Calculated properties

We ran r²SCAN with HSE06 band edges on samarium at the cadmium position in CdZn<sub>4</sub>Se<sub>4</sub>S (space group Imm2) (remark: 4f levels left out) and found that its (+/0) level relative to the valence band maximum is 2.28 eV and its (+/0) level's depth below the conduction band minimum is 0.02 eV.

We ran r²SCAN with HSE06 band edges on lead at the bismuth position in Bi<sub>6</sub>HfO<sub>8</sub>(PO<sub>4</sub>)<sub>2</sub> (space group C2) (Wyckoff position 4c at (0.01, 0, 0.35)) and found that its (+/0) level relative to the valence band maximum is 0.71 eV, its (+/0) level's depth below the conduction band minimum is 3.40 eV, its (0/−) level relative to the valence band maximum is 0.84 eV and its (0/−) level's depth below the conduction band minimum is 3.27 eV.

We ran r²SCAN with HSE06 band edges on fluorine at the oxygen position in Hf<sub>3</sub>ZrO<sub>8</sub> (space group P1) (on the 1a site, fractional coordinates 0.34, 0.64, 0.6) and found that its photoluminescence linewidth at room temperature for recombination of a valence-band hole with the defect in charge state 0 is 0.62 eV.

When a missing cesium atom in Cs<sub>2</sub>LiScCl<sub>6</sub> (space group R-3m) (6c site (0, 0, 0.29), most favorable growth conditions for this defect) is calculated with r²SCAN+rVV10 with HSE06 band edges (remark: further charges may be stable), the defect formation energy of the 0 charge state for E<sub>F</sub> at the valence band edge is 1.85 eV and the defect formation energy of the -1 charge state for E<sub>F</sub> at the valence band edge is 3.14 eV.

We ran r2SCAN meta-GGA on the (100) surface of Ti5CuSb2 (space group I4/mcm) (ending in Ti over Sb) and found that its vertical relaxation of surface titanium (negative towards the centre of the slab) is -0.40 Å.

We ran r2SCAN meta-GGA on BaMg<sub>3</sub>Ge<sub>2</sub>(010) (space group C2/m) (top layer BaMg<sub>3</sub>Ge<sub>2</sub>, then BaMg<sub>3</sub>Ge<sub>2</sub>) and found that its E<sub>vac</sub> − E<sub>F</sub> is 3.49 eV.

We ran r²SCAN with HSE06 band edges on a missing sulfur atom in Mg<sub>2</sub>Zn<sub>3</sub>SeS<sub>4</sub> (space group I-4m2) (4f (0, 0.5, 0.05), growth limit minimizing the defect's ΔH<sub>f</sub>) (remark: further charges may be stable) and found that its defect formation energy of the +2 charge state for E<sub>F</sub> at the valence band edge is -1.72 eV, its defect formation energy of the +1 charge state for E<sub>F</sub> at the valence band edge is 0.58 eV, its defect formation energy of the 0 charge state for E<sub>F</sub> at the valence band edge is 2.20 eV, its defect formation energy of the -1 charge state for E<sub>F</sub> at the valence band edge is 5.37 eV and its defect formation energy of the -2 charge state for E<sub>F</sub> at the valence band edge is 8.51 eV.

When interstitial H in SrHfO3 (space group Pnma) (in the growth that favours it most) is calculated with r²SCAN with HSE06 band edges, the defect formation energy with E<sub>F</sub> halfway between the VBM and CBM is 1.23 eV.